## Ba2SbH [P4/nmm], (001) surface, against: InP
HSE06, as a correction to r2SCAN+rVV10 results
ionization energy I from DFT-HSE06: 2.69 eV
HSE06 electron affinity: 1.50 eV

## Sc4O4Se3 [Amm2], (100) surface
HSE06, as a correction to r2SCAN+rVV10 results
remark: a learned potential puts a cut that couldn't be used 0.12 J/m² lower; the crystal distorts in a learned potential
ionization energy I from DFT-HSE06: 5.34 eV
HSE06 electron affinity: 3.97 eV

## Mo2SeS3 [P3m1], (0001) surface
HSE06, as a correction to r2SCAN+rVV10 results
remark: edges about 0.4 eV higher on a face of like energy
ionization energy I from DFT-HSE06: 5.54 eV
HSE06 electron affinity: 4.40 eV

## Hg3BeTe4 [P-43m], (110) surface, against: water
HSE06, as a correction to r2SCAN+rVV10 results
ionization energy I from DFT-HSE06: 5.34 eV
HSE06 electron affinity: 4.24 eV

## CaSrSi (010) surface [Pnma]
HSE06, as a correction to r2SCAN+rVV10 results
ionization energy I from DFT-HSE06: 3.18 eV
HSE06 electron affinity: 2.35 eV

## ilmenite magnesium titanate (10-14) surface
HSE06, as a correction to r2SCAN+rVV10 results
remark: about 1.6 eV less on a face of like energy
ionization energy I from DFT-HSE06: 8.43 eV
HSE06 electron affinity: 3.10 eV

## GaZnPS (11-20) surface [R3m]
HSE06, as a correction to r2SCAN+rVV10 results
ionization energy I from DFT-HSE06: 6.02 eV
EA (HSE06, most stable surface): 3.23 eV

## CsBiF6 (cesium hexafluorobismuthate) [R-3], (11-20) facet
HSE06, as a correction to r2SCAN+rVV10 results
ionization energy I from DFT-HSE06: 11.24 eV
EA (HSE06, most stable surface): 5.93 eV

## NiMgSiO4 (010) surface [Pnma]
HSE06, as a correction to r2SCAN+U+rVV10 results
ionization energy I from DFT-HSE06: 7.25 eV
HSE06 electron affinity: 1.66 eV

## LiMnC2O6 (01-1) surface [P-1]
HSE06, as a correction to r2SCAN+rVV10 results
remark: about 1.4 eV less on a face of like energy
ionization energy I from DFT-HSE06: 8.05 eV
EA (HSE06, most stable surface): 5.02 eV

## ordered CdTe0.25Se0.5S0.25 (110) surface [I-42m]
HSE06, as a correction to r2SCAN+rVV10 results
ionization energy I from DFT-HSE06: 6.15 eV
EA (HSE06, most stable surface): 4.59 eV

## In2MgGeN4 (110) surface [I-42m]
HSE06, as a correction to r2SCAN+rVV10 results
ionization energy I from DFT-HSE06: 6.07 eV
HSE06 electron affinity: 4.20 eV

## CdSbP (11-2) surface [C2]
HSE06, as a correction to r2SCAN+rVV10 results
ionization energy I from DFT-HSE06: 5.09 eV
HSE06 electron affinity: 4.41 eV

## CoZrF6 (cobalt hexafluorozirconate) [R-3], (01-12) facet
HSE06, as a correction to r2SCAN+rVV10 results
ionization energy I from DFT-HSE06: 8.56 eV
EA (HSE06, most stable surface): 3.43 eV

## Ga4BiAs3 [P-43m], (110) surface
HSE06, as a correction to r2SCAN+rVV10 results
ionization energy I from DFT-HSE06: 4.79 eV
EA (HSE06, most stable surface): 4.34 eV

## Gd6WO12 [R-3], (0001) surface
HSE06, as a correction to r2SCAN+rVV10 results
ionization energy I from DFT-HSE06: 6.80 eV
EA (HSE06, most stable surface): 2.46 eV

## RbAg3Te2 [C2/m], (001) surface
HSE06, as a correction to r2SCAN+rVV10 results
ionization energy I from DFT-HSE06: 2.96 eV
EA (HSE06, most stable surface): 1.96 eV

## CuSr2F6 (510) surface [Cmce]
HSE06, as a correction to r2SCAN+rVV10 results
ionization energy I from DFT-HSE06: 7.78 eV
EA (HSE06, most stable surface): 3.27 eV

## Zn3BeS4 [R3m], (11-20) surface
HSE06, as a correction to r2SCAN+rVV10 results
ionization energy I from DFT-HSE06: 6.66 eV
EA (HSE06, most stable surface): 2.78 eV

## Ga4GeC4 (0001) surface [P63mc]
HSE06, as a correction to r2SCAN+rVV10 results
ionization energy I from DFT-HSE06: 3.53 eV
HSE06 electron affinity: 2.01 eV

## Ca3Ti2O7 [Cmc21], (100) surface
HSE06, as a correction to r2SCAN+rVV10 results
ionization energy I from DFT-HSE06: 5.31 eV
HSE06 electron affinity: 1.25 eV

## MgPbO3 (11-20) surface [R-3], against: InP
HSE06, as a correction to r2SCAN results
ionization energy I from DFT-HSE06: 8.42 eV
HSE06 electron affinity: 6.02 eV

## In2O(PO4) [P-1], (10-2) surface
HSE06, as a correction to r2SCAN+rVV10 results
ionization energy I from DFT-HSE06: 7.01 eV
EA (HSE06, most stable surface): 3.56 eV

## Cs2ZrB2O6 (0001) surface [R-3m]
HSE06, as a correction to r2SCAN+rVV10 results
ionization energy I from DFT-HSE06: 3.99 eV
HSE06 electron affinity: -1.20 eV

## B3 beryllium telluride (110) surface
HSE06, as a correction to r2SCAN+rVV10 results
ionization energy I from DFT-HSE06: 5.65 eV
HSE06 electron affinity: 2.98 eV

## o-holmium manganite (100) surface
HSE06, as a correction to r2SCAN+rVV10 results
remark: 4f levels left out
ionization energy I from DFT-HSE06: 5.64 eV
HSE06 electron affinity: 3.01 eV

## Cu2MgSiTe4 [I-42m], (102) surface
HSE06, as a correction to r2SCAN+rVV10 results
ionization energy I from DFT-HSE06: 5.48 eV
HSE06 electron affinity: 3.92 eV

## CuCsTe3 (100) surface [C2/c]
HSE06, as a correction to r2SCAN results
ionization energy I from DFT-HSE06: 4.52 eV
HSE06 electron affinity: 3.53 eV

## GaVF6 [R-3], (01-12) surface
HSE06, as a correction to r2SCAN+rVV10 results
ionization energy I from DFT-HSE06: 9.35 eV
EA (HSE06, most stable surface): 5.61 eV

## ilmenite CdSnO3 [R-3], (11-20) surface
HSE06, as a correction to r2SCAN+rVV10 results
ionization energy I from DFT-HSE06: 8.12 eV
HSE06 electron affinity: 5.29 eV

## spinel zinc chromite (310) surface
HSE06, as a correction to r2SCAN+rVV10 results
remark: about 1.5 eV less on a face of like energy
ionization energy I from DFT-HSE06: 6.74 eV
EA (HSE06, most stable surface): 2.13 eV

## PbHgO2 [R-3m], (0001) surface, against: Si
HSE06, as a correction to r2SCAN+rVV10 results
remark: a learned potential puts a cut that couldn't be used 0.32 J/m² lower; the crystal distorts in a learned potential
ionization energy I from DFT-HSE06: 4.56 eV
HSE06 electron affinity: 2.54 eV